Simulation summary

At the LAK on r2SCAN geometries level, an O atom (bonded to 2 In and 1 Ga; 2.96 Å from the defect) at interstitial H (charge -1; as a hydroxyl; nearest metals Zn at 2.5 Å, Zn at 2.6 Å, Zn at 2.6 Å, Zn at 2.6 Å and In at 2.7 Å) in amorphous InGaZnO_x (In/Ga/Zn molar ratio 1/1/2) (remark: such values missed their lab check; a learned potential made the glass; it may ionize in a larger cell; metals trap two of the electrons, and in HSE06 such forms are almost never as stable as charge +1; includes a lasting rearrangement of the glass) shows a ¹⁷O QCC (C_Q) of 4.48 MHz.
According to LAK on r2SCAN geometries, an O atom (bonded to 3 Ga; 3.78 Å from the defect) at interstitial H (charge +1; as a hydroxyl; nearest metals Ga at 2.3 Å, Ga at 2.6 Å, Ga at 2.7 Å, Ga at 2.7 Å and Ga at 2.9 Å) in a-Ga$_{2}$O$_{3}$ (remark: such values missed their lab check; a learned potential made the glass) has a ¹⁷O QCC (C_Q) of 3.18 MHz.
According to r2SCAN with HSE06 band edges, a Nb-for-Al substitution (Nb$_{Al}$) in GaAl$_{7}$N$_{8}$ (#8) (ordered alloy, Wyckoff 4b, NN: 4 N, d$_{avg}$ = 1.89 Å, growth limit of lowest defect formation energy, Δμ(Nb) = -1.36 eV, Δμ(Al) = -1.97 eV vs. elements) (remark: the defect may not keep this charge in a larger cell; not checked against measurements) has a defect formation energy of the -2 charge state for E$_{F}$ at the valence band edge of 14.28 eV.
At the DD-r2SCAN level, C on O's site next to Cl on O's site in monoclinic ZrO2 (P21/c) (in its lowest form at each charge) (remark: its two charges lie on unlike sites or axes; not checked against measurements) shows a trap level E$_{t}$ − E$_{v}$ (3+/-) of 3.26 eV, a pressure derivative of the (+3/-1) level position above the valence-band maximum of 29 meV/GPa and a pressure coefficient of the (+3/-1) transition level relative to the conduction band, as depth below the CBM of -27 meV/GPa.
According to hybrid DFT (HSE06), O-on-N substitution near the Si$_{3}$N$_{4}$/polar GaN interfaces (depth 1.4 Å in the GaN, Ga-polar (0001) face against Si$_{3}$N$_{4}$, interface 1) (remark: one site in one model; shallow levels aren't counted) has a stable charge state q for E$_{F}$ anywhere in the GaN band gap of 1 e.
According to r2SCAN on HSE06 geometries, a complex of a Si substitutional and a B substitutional (Si$_{C}$–B$_{C}$) in diamond (carbon) (charge 0, spin 1/2, about C3v symmetry, nucleus: C with 4 C at 1.53 to 1.55 Å, 2.31 Å from the atom with the most spin, mean of 3 alike) (remark: in a test radical the isotropic part was over 25% off the all-electron value) has an isotropic HFCC for ¹³C of 26.5 MHz and a dipolar ¹³C hyperfine coupling constant T (A∥ = a$_{iso}$ + 2T) of 6.08 MHz.
At the r2SCAN+rVV10 level, the etch step CF3I(g) → CF3 (on 1 Si) + I (on 1 Si) (CF3I breaking its C-I bond) on bare Si(111), with adatoms and rest atoms (2×2) (1.54 nm² cell) (remark: not checked against measurements) shows an E(TS) − E(adsorbed state) of 0.33 eV, a relative energy of the transition state, with the separated reactants as zero of -0.22 eV and an energy barrier for the back reaction of 2.95 eV.
At the transition-state theory on HSE06-D3(BJ)//r2SCAN+rVV10 level, the reaction F* + H* → HF(g) (recombinative desorption) at two bonded surface atoms (Ge-F and Ge-H) on H/Ge(110) surface, H-covered everywhere but the reaction site (cell cross-section 1.36 nm² parallel to the surface) (remark: r2SCAN+rVV10 missed its lab check on barriers) shows a log10 k (k in s⁻¹) at 300 °C of -5.3, a log10 k (k in s⁻¹) at 400 °C of -2.6 and a log10 k (k in s⁻¹) at 500 °C of -0.5.
At the r2SCAN+rVV10 level, zb-AlN:B,Gd with B on 16.7% and Gd on 16.7% of cation sites (no applied stress, one SQS realization with cell contents Al$_{32}$B$_{8}$Gd$_{8}$N$_{48}$) (remark: not checked against measurements) shows a lattice constant a of 4.432 angstrom.
At the r2SCAN on r2SCAN+rVV10 geometries level, a Cl atom (bonded to Al of the surface; one of 2 alike) of reacted Cl2 (split into 2 × Cl (on Al)) on pristine Al(111) (adsorbed at an areal density of 0.91/nm²) (remark: other products may be lower) shows a ground-state QTAIM charge of Cl of -0.82 e, a Bader charge of Cl with the core hole (hole charge included) of -0.10 e and a Bader electrons gained by the adsorbate upon core-hole creation (overestimates the charge transfer) of 0.30.
According to rev-vdW-DF2, the transition state for diffusion of N into the Ru(10-10) surface (the most weakly bound atom of an adsorbed layer of 4.3 N atoms/nm² (3 per cell), with the others left on the surface, between its most stable site up to 2.15 Å deep and that 2.15 to 4.3 Å deep) has a height h of N above the top atoms of the bare surface of -2.97 angstrom, a shortest N–Ru distance of 1.83 angstrom, a distance between N and its nearest N neighbour in the adsorbed layer of 3.88 angstrom and a QTAIM charge of N of -0.92 e.
At the DFT (r2SCAN) level, an Au-for-B substitution (Au$_{B}$) in titanium diboride (TiB$_{2}$) (#191) (chemical-potential range limited by precipitation of the pure elements or by vacancies forming spontaneously, without other compounds as competing phases) (remark: not checked against measurements; may not be converged with the cell's size) shows a dissolution energy of Au from bulk Au (Ti-rich) of 5.20 eV and a dissolution energy of Au from bulk Au (B-rich) of 6.88 eV.
According to ωB97M-V/SMD//B3LYP-D4, the first transition state in the aqueous cleavage of the Si-O bond of Si(OH)3-OAl(OH)2(H2O) (a cluster model of a silicate of Al) by H3PO4 (3 further explicit waters, etchant at 1 mol/L, associative path; at this point: Si-O forms and H transfer) has a Si(central)–O(leaving) Wiberg index of 0.65, a partial charge on the central Si from IAO population analysis of 1.87 e, an IAO charge on the leaving O of -0.96 e and a Wiberg bond order (WBO) of the forming silicon–oxygen bond of 0.46.
At the DFT (r2SCAN) level, Zr diffusion along the coincidence interface of Cu(111) with Ti(0001) (matched at 4:3 surface cells, rotated by 30°, Ti strained by -0.6% and -0.6%) (remark: this method missed its lab check; an idealized interface; may depend on the cell's width) shows a Zr–V pair migration energy along [$\bar{1}$01] (Cu sites) of 0.87 eV, a Zr–V pair migration energy along [1$\bar{2}$1] (Cu sites) of 0.87 eV, a Zr interstitial/interstitialcy migration energy, [$\bar{1}$01] direction of 1.68 eV and a Zr interstitial/interstitialcy migration energy, [1$\bar{2}$1] direction of 1.68 eV.
According to r2SCAN with a full core hole, an O atom (neighbours Ga at 1.86 Å (which has 5 O), Zn at 2.01 Å (5 O), In at 2.13 Å (6 O)) in amorphous InGaZnO_x (In/Ga/Zn molar ratio 3/2/1) (undefected host, quenched structure no. 2, broadening width 1 eV, energies corrected to reproduce the experimental peak in ZnO) (remark: such values missed their lab check; a learned potential made the glass) has an E$_{onset}$ (O K-edge, σ = 0.25 Mb) of 531.74 eV, an O K-edge XAS centroid (528–548 eV) of 538.51 eV, an O K-edge XANES peak energy (peak 1 of 4) of 534.5 eV, an energy of the 2nd of 4 maxima in the oxygen K-edge X-ray absorption spectrum of 536.4 eV, an O K-edge photoabsorption peak location (no. 3 of 4) of 537.8 eV and an energy of the 4th of 4 peaks in the oxygen K-edge X-ray absorption spectrum of 545.2 eV.
At the rev-vdW-DF2 level, Ta(CH$_{3}$)$_{2}$(NH)Cl$_{2}$* + H* → Ta(CH$_{3}$)(NH)Cl$_{2}$* + CH$_{4}$* on the N-terminated ε-TaN(10$\bar{1}$1) surface (remark: this method missed its lab check; a lower path, on which other bonds change too, may exist; the barrier may be far too high, as the path may not begin at the reactant's lowest pose) shows a reaction barrier referenced to the separately adsorbed reactants of 2.05 eV.
At the r2SCAN+rVV10 level, the band of the bend of SiH bonded to three Si (mixed with the bend of SiH bonded to Ge and two Si; 2 modes per cell) at the reacting site before the step H* + H* → H2(g) (at the two atoms of one dimer (Si-H and Si-H)) on otherwise clean Si0.75Ge0.25(001)-2×1 (2.4 nm² cell) (remark: not checked against measurements) shows an infrared intensity per cell for polarization perpendicular to the surface of 0.0 km/mol.
At the DFT (r2SCAN) level, a Zn atom (bonded to 4 O; 3.10 Å from the defect) at an O vacancy (charge +2; the missing O was bonded to 3 In; nearest metals In at 2.3 Å, In at 2.3 Å, In at 2.4 Å, Zn at 3.1 Å and In at 3.6 Å) in amorphous In-Zn mixed oxide with a molar In-to-Zn ratio of 2:1 (remark: not checked against measurements; a learned potential made the glass; without the cell's charged background, about 0.2 eV higher per unit of positive charge; with the core hole its sign may differ) shows an initial-state ΔBE(Zn 1s) vs. the Zn mean in the defect-free film of 0.20 eV and a Zn 1s binding energy shift without final-state effects, relative to the same atom in the absence of the defect of -0.10 eV.
At the HISS level, S on O's site next to interstitial H in alpha-quartz SiO2 (P3221) (net spin 1 μB at charge +2 and 0 μB at charge +1, in a metastable form at charge +1) (remark: the same atoms are lower as another defect; the pair isn't bound at some charges; such values missed their lab check) shows a structural relaxation energy of the q = +2 state from the atomic positions of the q = +1 state of 1.22 eV, a Huang–Rhys factor in charge state +2, starting from the geometry of charge state +1 of 33, an effective mode energy in charge state +2, one-dimensional +2/+1 configuration coordinate of 30 meV, a structural relaxation energy of the q = +1 state from the atomic positions of the q = +2 state of 1.27 eV, a Huang–Rhys factor in charge state +1, starting from the geometry of charge state +2 of 33 and an effective mode energy in charge state +1, one-dimensional +2/+1 configuration coordinate of 31 meV.
At the harmonic transition-state theory on optB88-vdW//rev-vdW-DF2 level, BH$_{3}$(ads) → BH$_{2}$(ads) + H(ads) on acetylacetonate-covered Rh(211) (1.7 ligands/nm²) (1.78 nm² cell, acac: acetylacetonate) (remark: the same calculation in rev-vdW-DF2 missed its lab check on clean surfaces' barriers) shows a log10 of the forward rate constant in s⁻¹ at 200 °C of 12.4, a log10 of the forward rate constant in s⁻¹ at 300 °C of 12.6 and a log10 of the forward rate constant in s⁻¹ at 400 °C of 12.7.
According to r2SCAN ΔSCF on r2SCAN+rVV10 geometries, a Cl atom (bonded to Ti of the surface; one of 2 alike) of reacted MoCl5 (split into Cl3Mo (on Si and Ti) and 2 × Cl (on Ti)) on bare C54-TiSi2(001) (coverage 0.64 per nm²) (remark: its lab check passed, but had no case like this; the thin slab distorts; the surface is metastable, as it has a lower form; may be in another magnetic state; other products may be lower) has a Cl 2p3/2 binding energy (referenced to the Fermi level, calibrated to one measured line) of 197.71 eV.
At the optB86b-vdW level, an antiparallel bilayer of CdI2-type ZnBr2 on SnSe2 sliding from AbC AcB to AbC BaC stacking (registry given bottom first, anions in caps, strained to a shared lattice constant a) (remark: not checked against measurements; sensitive to the choice of valence shells) shows an interlayer binding energy per area in AbC AcB stacking of 17.81 meV Å⁻², a sliding barrier out of AbC AcB stacking of 14.99 meV per unit cell, a sliding energy barrier per unit area, starting from AbC AcB stacking of 1.205 meV Å⁻², a sliding barrier out of AbC BaC stacking of 12.64 meV per unit cell and a peak interlayer shear stress (AbC AcB start) of 268 MPa.
According to optB88-vdW//rev-vdW-DF2, Al(CH3)3 adsorbed on Al-terminated Al3Ti(110) precovered with 3.6 N(CH3)2 per nm² (1.4 nm² cell) (remark: the same calculation in rev-vdW-DF2 missed its lab check on clean surfaces; an adsorbed state may be short-lived; it may split as it lands) has a ΔE$_{ads}$ (negative for stable adsorption) of -0.68 eV.
According to G0W0@ωB97X-D3(BJ)//ωB97X-D3(BJ), gaseous ZrCl3(hmds) (name: (bis(trimethylsilyl)amido)trichlorozirconium) (remark: not checked against measurements) has an E$_{B}$ of occupied level 13 (numbered from the HOMO, degenerate levels grouped) of 14.1 eV, an E$_{B}$ of occupied level 14 (numbered from the HOMO, degenerate levels grouped) of 14.4 eV, an E$_{B}$ of occupied level 15 (numbered from the HOMO, degenerate levels grouped) of 14.9 eV, an E$_{B}$ of occupied level 16 (numbered from the HOMO, degenerate levels grouped) of 15.1 eV, an E$_{B}$ of occupied level 17 (numbered from the HOMO, degenerate levels grouped) of 15.5 eV and an E$_{B}$ of occupied level 18 (numbered from the HOMO, degenerate levels grouped) of 16.8 eV.
At the DFT (PBEsol) level, the band of the bend of OH bonded to Al and In (mixed with the bend of OH bonded to Ga and In; the higher in wavenumber of 2 such; one mode per cell) at the reacting site after the step O-H* + O-AlCl2* → (O)2AlCl* + HCl (earlier: AlCl3 monomer binds at O-H and loses Cl as HCl) on OH-terminated amorphous InGaZnO$_{4}$ (6.9 OH nm⁻²) (cell covering 1.2 square nanometres) (remark: not checked against measurements; one small patch, and a learned potential made the glass; other bonds also changed, which the equation doesn't show; the product may have lower forms) shows an infrared intensity per cell for polarization perpendicular to the surface of 17 km/mol.
According to rev-vdW-DF2, gaseous Cu(C5H2F7N2)2 (C5H2F7N2 has SMILES N=C(C(F)=C([NH-])C(F)(F)F)C(F)(F)F) (corresponding to the crystal of space group P21/c with a primitive cell of 4 formula units) has a lowest harmonic frequency of 17 cm⁻¹.
At the DFT (r2SCAN) level, an O atom (bonded to 2 In and 1 Zn; 3.21 Å from the defect) at interstitial H (charge +1; as a hydroxyl; nearest metals Zn at 2.2 Å, In at 2.6 Å, In at 2.7 Å, In at 2.7 Å and In at 2.9 Å) in amorphous In-Zn mixed oxide with a molar In-to-Zn ratio of 1:1 (remark: not checked against measurements; a learned potential made the glass; without the cell's charged background, about 0.2 eV higher per unit of positive charge; with the core hole its sign may differ) shows an initial-state ΔBE(O 1s) vs. the O mean in the defect-free film of -0.17 eV and an O 1s binding energy shift without final-state effects, relative to the same atom in the absence of the defect of 0.19 eV.
At the rev-vdW-DF2 on r2SCAN+rVV10 geometries level, one Y atom on an unsupported 1H-MoS$_{2}$ monolayer in which a single Mo is replaced with Re (remark: the same calculation in r2SCAN+rVV10 missed its lab check) shows a relative energy of the permeation transition state (reference: isolated atom) of 0.52 eV and an energy at the top of the pass-through path measured from the adatom state on the pristine monolayer of 3.05 eV.
At the HSE06 on r2SCAN geometries level, an O atom (neighbours Ga at 1.89 Å (which has 5 O), In at 2.11 Å (4 O), In at 2.42 Å (6 O), In at 2.61 Å (6 O); 2.82 Å from the defect) at an O vacancy with one H 2.5 Å away (charge -1; as H on metal; the missing O was bonded to 2 In, 1 Ga and 1 Zn; the metals nearest to the vacant site are In at 1.8 Å, In at 1.9 Å, In at 2.7 Å, In at 3.3 Å and Ga at 3.6 Å) in amorphous InGaZnO_x (In/Ga/Zn molar ratio 5/1/3) (remark: such values missed their lab check; a learned potential made the glass; it may ionize in a larger cell; metals trap two of the electrons, and in HSE06 such forms are almost never as stable as charge +1) shows a ¹⁷O QCC (C_Q) of -2.64 MHz and an EFG asymmetry parameter η of 0.67.
At the TASK level, interstitial nitrogen near the interface of SiO$_{2}$ on Si$_{3}$N$_{4}$ (in a-Si$_{3}$N$_{4}$, 1.3 Å from interface 1, bonded to 1 N + 1 Si for q = +1 and 1 N + 2 Si for q = -1) (remark: one site in one model; shallow levels aren't counted) shows a thermodynamically stable charge state with E$_{F}$ at the valence band maximum of amorphous Si$_{3}$N$_{4}$ of 1 e and an equilibrium charge state at E$_{F}$ = E$_{C}$ in a-Si$_{3}$N$_{4}$ of -1 e.
At the HSE06 ΔSCF on r2SCAN geometries level, a complex of a Sc-for-Ga substitution and a Be-for-Ga substitution (Sc$_{Ga}$–Be$_{Ga}$) in wurtzite gallium nitride (#186) (charge -1, atom: Be with 4 N at 1.79 to 1.88 Å, part of the defect) (remark: such values missed their lab check, which had only other elements) shows a Be 1s core-level shift with respect to Be_Ga in the -1 charge state of -0.02 eV.
At the one-shot HSE06 on r2SCAN+rVV10 orbitals and geometries level, free-standing SnO$_{2}$ in the rutile structure (P42/mnm, (100) slab, thickness = 6 cation layers) ((2×1) surface cell, 1 extra O in peroxide form per face per 30 Å²) (remark: not checked against measurements) shows a surface formation energy (mean of both faces, relative to the crystal and free O2 at 0 K) of 2.0 J/m^2, an energy relative to bulk rutile (P42/mnm) and isolated O$_{2}$ at 0 K of 647.0 meV per cation, a ΔE$_{rxn}$ for bare film + O$_{2}$ → surface peroxide, per O added (negative if exothermic) of 1.333 eV and a Δ(E$_{vac}$ − E$_{VBM}$) relative to the bare film (bulk VBM, mean of the two faces) of 0.77 eV.